Formula, Space group, System, Theory, Remark, Surface energy [J/m2], observed
TiAg, P4/nmm, "(110) face, 4.0 Å film", EAM (force field), -, 1.22, -
ZnSiN2, P3m1, "(11-20) surface, 6.2 Å film", DFT (PBE), -, 0.98, -
TaNbP2, P-6m2, "(11-20) face, 8.3 Å film", r2SCAN meta-GGA, doubtful: it includes the strain energy of another functional's geometry, 2.54, -
Sb4SeTe5, Cm, "(010) surface, 4.2 Å film", PET-OMat-S (machine-learned potential), -, 0.13, -
Na3Bi, Fm-3m, "(110) surface, 10.7 Å film", rev-vdW-DF2, doubtful: it includes the strain energy of another functional's geometry, 0.38, -
NbGeCSi, P3m1, "(11-20) face, 7.3 Å film", PW91, doubtful: it includes the strain energy of another functional's geometry, 0.96, -
beta-RuP4, P-1, "(001) surface, 4.7 Å film", DFT (PBE), -, 1.34, -
NaCuCl2, P3m1, "(11-20) face, 4.1 Å film", r2SCAN+D3(BJ), -, 0.21, -
InGa2Al2As5, R3m, "(11-20) face, 6.1 Å film", DFT (PBEsol), -, 0.72, -
LaAlO3, I4/mcm, "(100) surface, 10.8 Å film", DFT (PBE), -, 1.17, -
RuNiGe2, P21, "(100) surface, 4.8 Å film", PET-OMat-S (machine-learned potential), -, 1.32, -
rutile VO2, P42/mnm, "(100) surface, 11.4 Å film", BLYP, doubtful: it includes the strain energy of another functional's geometry, 0.29, -
HfTiN2, Pmmn, "(001) face, 6.2 Å film", SevenNet-0 (machine-learned potential), -, 2.46, -
ZrMoSi, Fmmm, "(110) face, 6.6 Å film", PET-OMat-S (machine-learned potential), -, 2.05, -
rock-salt NbC, Fm-3m, "(001) surface, 4.5 Å film", DFT (PBE), -, 1.54, NbC (Fm-3m): mean surface energy 2.35 J/m²
disilver monofluoride, P-3m1, "(10-10) face, 12.5 Å film", DFT (PBEsol), doubtful: it includes the strain energy of another functional's geometry, 0.72, -
CdHgSSe, P3m1, "(11-20) face, 8.4 Å film", SCAN, doubtful: it includes the strain energy of another functional's geometry, 0.25, -
TiCrN2, P4/mmm, "(110) face, 4.2 Å film", DFT (PBEsol), -, 1.35, -
lutetium(III) fluoride, P-3m1, "(11-20) face, 7.7 Å film", PET-OMat-S (machine-learned potential), -, 0.43, -
ZnZrO3, R3c, "(11-20) surface, 7.9 Å film", MACE-MPA-0+D3(BJ) (machine-learned potential), -, 1.32, -
cadmium(II) telluride, -, "(110) face, 11.7 Å film", r2SCAN+D4, -, 0.35, -
RbYS2, R-3m, "(11-20) face, 4.1 Å film", LAK, doubtful: it includes the strain energy of another functional's geometry, 0.54, -
Al2PAs, P3m1, "(11-20) face, 3.9 Å film", DFT (PBEsol), -, 0.71, -
ScGaN2, R-3m, "(11-20) face, 4.7 Å film", DFT-LDA, doubtful: it includes the strain energy of another functional's geometry, 2.74, -